First-principles data

At the rev-vdW-DF2 level, CuF8In2Li in C2/m shows a formation energy referenced to the C2/m phases of CuInF4 and LiInF4 of 9.312 meV atom⁻¹.